Computed values

- InGaZnO4 in the amorphous phase, O atom (neighbours Ga at 1.97 Å (which has 4 O), Ga at 1.99 Å (4 O), Ga at 2.02 Å (4 O), Zn at 2.20 Å (5 O); 2.43 Å from the defect) at an O vacancy (charge +2; the missing O was bonded to 1 Ga and 2 Zn; nearest metals Zn at 1.9 Å, Ga at 2.1 Å, Zn at 2.6 Å, Zn at 2.8 Å and Zn at 3.3 Å): r²SCAN (remark: such values missed their lab check; a learned potential made the glass; the sign means little, as η is near 1) ¹⁷O C_Q -3.13 MHz, EFG tensor asymmetry 0.97